Simulation summary

We ran r2SCAN+U and HSE06 on Sr3Fe3TaSi2O14 (P321) and found that its maximum squared thickness-shear coupling factor is 5.2 %, its highest e31,f under substrate clamping is 0.66 C/m2 and its maximum energy harvesting figure of merit is 3.9 GPa.

We ran r2SCAN+rVV10 and r2SCAN on tungsten(VI) oxytetrafluoride (I4) and found that its maximum squared thickness-shear coupling factor is 8.4 %, its highest e31,f under substrate clamping is 0.55 C/m2 and its maximum energy harvesting figure of merit is 7.8 GPa.

When SrLaMgRuO6 (Pc) is calculated with r2SCAN and HSE06, the maximum squared thickness-shear coupling factor is 0.4 %, the highest e31,f under substrate clamping is 0.32 C/m2 and the maximum energy harvesting figure of merit is 0.56 GPa.

We ran r2SCAN+U and HSE06 on SrLaFeO4 (I4mm) and found that its maximum squared thickness-shear coupling factor is 4.6 %, its highest e31,f under substrate clamping is 1.30 C/m2 and its maximum energy harvesting figure of merit is 7.3 GPa.

We ran r²SCAN on zirconium phosphate sulfate (Cc) and found that its maximum squared thickness-shear coupling factor is 0.2 %, its highest e31,f under substrate clamping is 0.08 C/m2 and its maximum energy harvesting figure of merit is 0.09 GPa.

When Hf2Pt2GaSb (I-42d) is calculated with r²SCAN, the maximum squared thickness-shear coupling factor is 0.4 %, the highest e31,f under substrate clamping is 0.24 C/m2 and the maximum energy harvesting figure of merit is 0.35 GPa.

We ran r2SCAN+rVV10 and r2SCAN on SnO (Pmn21) and found that its maximum squared thickness-shear coupling factor is 26.1 %, its highest e31,f under substrate clamping is 0.68 C/m2 and its maximum energy harvesting figure of merit is 4.0 GPa.

When La3AlTe6 (Cmc21) is calculated with r2SCAN+rVV10 and r2SCAN, the maximum squared thickness-shear coupling factor is 0.1 %, the highest e31,f under substrate clamping is 0.09 C/m2 and the maximum energy harvesting figure of merit is 0.07 GPa.

We ran r²SCAN on γ-Cu3SbS3 and found that its maximum squared thickness-shear coupling factor is 1.5 %, its highest e31,f under substrate clamping is 0.22 C/m2 and its maximum energy harvesting figure of merit is 0.48 GPa.

We ran r²SCAN on NaI3O8 (P-4) and found that its maximum squared thickness-shear coupling factor is 23.3 %, its highest e31,f under substrate clamping is 0.84 C/m2 and its maximum energy harvesting figure of merit is 6.1 GPa.

When AgBi2SbS6 (R3) is calculated with r2SCAN+rVV10 and r2SCAN, the maximum squared thickness-shear coupling factor is 27.0 %, the highest e31,f under substrate clamping is 1.71 C/m2 and the maximum energy harvesting figure of merit is 8.8 GPa.

We ran r²SCAN on La4Ga6O15 (Ima2) and found that its maximum squared thickness-shear coupling factor is 9.3 %, its highest e31,f under substrate clamping is 1.28 C/m2 and its maximum energy harvesting figure of merit is 7.9 GPa.